Within binary-encounter-Bethe (BEB) theory on G0W0 levels//ωB97X-D3(BJ), gaseous ZrCpH (name: (cyclopentadienyl)hydridozirconium) (remark: not checked against measurements) is found to have a total electron impact ionisation cross-section at 8 eV of 0.676 Å², a total electron impact ionisation cross-section at 10 eV of 1.80 Å², a total electron impact ionisation cross-section at 12 eV of 3.50 Å², a total electron impact ionisation cross-section at 15 eV of 5.94 Å², a total electron impact ionisation cross-section at 20 eV of 9.81 Å² and a total electron impact ionisation cross-section at 30 eV of 14.8 Å².

An O atom (bonded to C; one of 2 alike) of intact adsorbed CoCp(CO)2 on clean Ge(100)-p(2×2) surface with asymmetric dimers (0.78 nm⁻² coverage) was studied in HSE06 ΔSCF on r2SCAN+rVV10 geometries (remark: not checked against measurements; less sure, as electrons probably drifted into a level that the hole pulls down), where its core-level O 1s binding-energy shift (relative to O bonded to C in gaseous CoCp(CO)2) equals -0.27 eV.

Within LAK on r2SCAN geometries, an O atom (bonded to 4 In at 2.15 to 2.36 Å) in amorphous In₂O₃ (a-In₂O₃) (defect-free, melt-quenched sample 5) (remark: such values missed their lab check; a learned potential made the glass) is found to have a ¹⁷O QCC (C_Q) of 1.06 MHz.

Within ωB97M-V//ωB97X-D3(BJ), the gas-phase dissociation WOCl4(thf)⁻ → WCl4(thf) + O⁻ (thf: tetrahydrofuran) (remark: not checked against measurements) is found to have a fragmentation energy at 0 K of 7.61 eV.

Within RPBE//r2SCAN+rVV10, the reaction H2S(g) → S(surface) + H2(g) on initially unpassivated, dimerized silicon (100) in the buckled p(2×2) structure, after adsorbing 6.8 sulfur atoms per nm² (A = 1.18 nm² per surface cell) (remark: r2SCAN+rVV10 missed its lab check on metals; a rebuilt layer, which a real surface needn't reach) is found to have a mean energy change of the reaction on going from zero to this coverage of -1.23 eV.

CHCH(CH)O* dissociation into CHCHO* and CH* on Rh(100) was studied in r2SCAN+rVV10//rev-vdW-DF2 (remark: the same calculation in rev-vdW-DF2 missed its lab check), where its activation energy (E_a) relative to the adsorbed reactant state equals 0.45 eV.

Within transition-state theory with Eckart tunneling on ωB97M-V//ωB97X-D3(BJ), the gas-phase reaction Hf(CH3O)(MeCp)2(CH3) + Si(NH2)4 → Hf(CH3O)(MeCp)(CH3)(NH2) + Si(NH2)3(cyclo[C(CH3)CHCHCHCH]) (second reactant: a molecular model of an amino group; surface modeled: silicon nitride) (remark: not checked against measurements; another of the model's groups binds in the highest saddle, which may lie too low) is found to have a log₁₀[k_∞(100 °C)/(cm³ molec⁻¹ s⁻¹)] of -34.4, a log₁₀[k_∞(200 °C)/(cm³ molec⁻¹ s⁻¹)] of -30.8, a log₁₀[k_∞(300 °C)/(cm³ molec⁻¹ s⁻¹)] of -28.4 and a log₁₀[k_∞(400 °C)/(cm³ molec⁻¹ s⁻¹)] of -26.7.

Within HSE06 on r2SCAN geometries, an O atom (bonded to 3 Ga; 2.37 Å from the defect) at an O vacancy holding two H (charge 0; as two H on metals; the missing O was bonded to 3 Ga; nearest metals Ga at 1.6 Å, Ga at 2.0 Å, Ga at 2.1 Å, Ga at 3.0 Å and Ga at 3.6 Å) in amorphous Ga₂O₃ (a-Ga₂O₃) (remark: such values missed their lab check; a learned potential made the glass) is found to have a ¹⁷O QCC (C_Q) of 5.50 MHz.

a shorted capacitor of wurtzite Ga0.67Sc0.33N (0001) between Au(111) electrodes (8 cation planes thick, ordered alloy with zigzag chains of the rarer cation, fcc Au strained to fit the film, abrupt single-domain model) was studied in PBEsol on r2SCAN+rVV10 geometries (remark: the same calculation in HSE06 missed its lab check), where its electron Schottky barrier height with polarization pointing away from the interface equals 2.02 eV, its Φ_n (P pointing toward the interface) equals 1.53 eV, its hole barrier Φ_h at the interface with negative bound polarization charge equals 0.99 eV and its Schottky barrier for holes Φ_Bp (P toward the contact) equals 1.49 eV.

Within PBE0-D3(BJ) on r2SCAN+rVV10 geometries, the reaction Si-O + H2 → Si-H + H-O of one molecule with one Si-O bond in BSG dielectric containing four boron atoms per 15 silicon atoms (represented by Si₃₀B₈O₇₂) (attack on Si bonded to 4 O, cleaving one typical 1.62 Å bond to O that bridges 2 Si at 136°) (remark: barely checked against measurements; the glass is a bond-switching model; probably about 0.2 eV too low, to judge by coupled cluster on molecules) is found to have a reaction barrier measured from the free molecule and the empty glass of 2.62 eV and an activation energy E_a from the lowest-energy pre-reaction state at the bond of 2.56 eV.

Within r2SCAN + transition-state theory with a kT/h prefactor, a near-interface Si dangling-bond defect backed by one Si and two O in SiO₂ on Si(111) (1.4 Å into the amorphous SiO2 from interface 1, total charge 0, reaction: Si-H → bare Si + H in a nearby bond) (remark: one path at one site in one model; the same calculation in HSE06 missed its lab check) is found to have a log10(k_forward [s⁻¹]), ZPE included, at 125 °C of -28.8 and a log10(k_forward [s⁻¹]), ZPE included, at 400 °C of -11.5.

The removal of one surface atom as SrF2(g) on bare TiO₂-terminated tetragonal SrTiO₃(001) after adsorption of 9.9 HF per nm² (A = 1.21 nm² per surface cell) was studied in HSE06//r2SCAN+rVV10 (remark: not checked against measurements; a rebuilt layer, which a real surface needn't reach; an upper bound), where its energy cost of removal at the easiest site found, with any ligands abstracted from the surface equals 4.77 eV.

An ordered monolayer of the thiol C12H23F3S (R-SH → RS* + H*, R = 12,12,12-trifluorododecyl, H* on a surface anion) on bare wurtzite ZnO(10-10) was studied in optB88-vdW on rev-vdW-DF2 geometries (remark: not checked against measurements; a small difference, which magnifies errors), where its differential reaction energy per molecule from 2.39 to 2.98 molecules/nm² (negative = favorable) equals -3.7 eV and its differential reaction energy per molecule from 2.98 to 3.98 molecules/nm² (negative = favorable) equals -3.1 eV.

2H-MoS₂ (P63/mmc) containing 2.3×10²¹ cm⁻³ substitutional F_S defects (6.25% of S sites) (3D bulk layered phase, charge-neutral ordered dopants, undoped r2SCAN+rVV10 cell, dopant site with only a mirror plane (m), no spin-orbit) was studied in r2SCAN on r2SCAN+rVV10 geometries (remark: not checked against measurements; another form is close in energy, and other methods may prefer it; one dopant per cell can't show mixed charge states), where its number of mobile carriers per dopant in the bands of the host equals 0.00.

A gallium dopant on a magnesium site neighboring an oxygen vacancy in rock-salt magnesium monoxide (charge 0, spin 1/2, about C4v symmetry, nucleus: O with 5 Mg at 2.03 to 2.11 Å and 1 Ga at 2.23 Å, 2.23 Å from the atom with the most spin, mean of 4 alike) was studied in r2SCAN on HSE06 geometries (remark: in a test radical the isotropic part was over 25% off the all-electron value), where its a_iso(¹⁷O) equals -52.3 MHz and its axial component of the ¹⁷O hyperfine tensor, (A∥ − A_iso)/2 equals -6.16 MHz.

Within optB88-vdW//rev-vdW-DF2, the elementary step Ir(acac)(CO)₂(ads) → Ir(CO)₂(ads) + acac(ads) on CH₃-precovered Ir(111) (6.2 CH₃/nm²) (1.61 nm² cell, acac: acetylacetonate) (remark: the same calculation in rev-vdW-DF2 missed its lab check on clean surfaces' barriers; DFT didn't follow the whole path) is found to have an activation energy (E_a) relative to the adsorbed reactant state of 2.07 eV, an E_TS − E(gas-phase reactant) of 0.39 eV and a change in apparent activation energy relative to the clean surface, both measured from the gas phase of 2.18 eV.

(0001)-oriented wurtzite Al₀.₈₆Sc₀.₁₄N between short-circuited tantalum-terminated TaN(111) electrodes (8-cation-plane alloy slab with ordered zigzag chains of the minor cation, TaN in the NaCl structure epitaxially strained to the slab, atomically abrupt contacts, no domain walls) was studied in r2SCAN+rVV10 (remark: not checked against measurements), where its bulk-averaged out-of-plane polar cation–anion offset Δz_bulk equals 0.56 Å.

Within r2SCAN ΔSCF on r2SCAN+rVV10 geometries, a C atom (bonded to 3 H and Al; one of 4 alike) of intact adsorbed [AlMe2Cl]2 on α-cristobalite SiO₂(101) with 4.9 Q³ silanols/nm² (0.61 nm⁻² coverage) (remark: not checked against measurements; partly dissociated, with a bond stretched by over 18%) is found to have a core-level C 1s binding-energy shift (relative to C bonded to 3 H and Al in gaseous [AlMe2Cl]2) of -0.70 eV, an initial-state part of the C 1s shift (relative to C bonded to 3 H and Al in gaseous [AlMe2Cl]2) of -0.23 eV and a final-state (screening) part of the C 1s shift (relative to C bonded to 3 H and Al in gaseous [AlMe2Cl]2) of -0.47 eV.

Ni(111) under 3% of biaxial tension was studied in RPBE, where its work function equals 4.76 eV.

a bilayer of GaSe-type GaInS2 (S-Ga-In-S from the bottom) on ZrS2 in AbC BccB stacking (sites lettered from the bottom, anions in capitals, strained to a common lattice) was studied in HSE06-D3(BJ) on r2SCAN+rVV10 geometries (remark: not checked against measurements; sensitive to the layer spacing, which this method didn't relax), where its energy relative to AbC AbbA stacking equals 19.79 meV per unit cell.

Within r2SCAN ΔSCF on HSE06 geometries, a Si atom (bonded to 4 O at 1.56 to 1.83 Å; 2.9 Å from the defect's centre; 3.4 Å into the amorphous SiO2 from the interface at the C face (000-1) of 4H-SiC) at an O vacancy (charge +2; 4.3 Å into the amorphous SiO2 from the interface at the C face (000-1) of 4H-SiC) in a stack of nitrided SiO₂ on the 4H-SiC{0001} faces (remark: atoms' shifts narrowly missed their lab check; one small model of the interface; atoms move off their sites; a final state kept from drawing electrons into an empty level; the frozen core made Si's shifts 12% too large in test molecules) is found to have a defect-induced shift in the Si 2p binding energy of the same atom of 2.28 eV.

thermal ALD of ScSi on Sc/Si-terminated ScSi(010) (axes c < a < b) from Sc(N(CH3)2)3, then SiHCl3, then H2 (doses: 10 Pa for 2 s then 100 Pa for 10 s then 100 Pa for 10 s, with 5 s purges) was studied in a mean-field microkinetic model on optB88-vdW//rev-vdW-DF2 (worse than guessing on published processes) (remark: this model missed its lab check; the model has no silicide that is richer in Si; growth from the precursor alone may be false; the model has no sink for the precursor's carbon, so any that stays limits growth; some by-products' volatility is assumed; no growth of ScSi, with solid SiC favoured; that may be false, as this functional puts deposition too far uphill), where its net Sc loading per cycle at T = 100 °C equals 0.00 atoms/nm².

Pd_4/RuO₂(110) (clean surface) (lowest-energy structure lying parallel to the surface) was studied in GGA-PBEsol (remark: the slab's magnetism may be an artefact), where its shortest Pd-Pd distance in the cluster equals 2.51 Å, its minimum distance to surface O atoms equals 2.06 Å, its Σq_Bader over the cluster atoms equals 0.88 e, its total Hirshfeld spin moment of the cluster equals 0.0 μ_B and its binding energy of the cluster to the surface, relative to the free cluster in the same frozen geometry (positive if bound) equals 6.48 eV.

A carbon dopant on an oxygen site neighboring a nitrogen dopant on an oxygen site in ferroelectric orthorhombic hafnium(IV) oxide (charge 0, at a 4-fold site of O, C1 symmetry, local vibrational mode: the only one, mainly a stretch of N-C) was studied in PBEsol at r2SCAN's lattice (remark: its lab check passed, but had no case like this), where its harmonic vibrational frequency equals 1011 cm-1.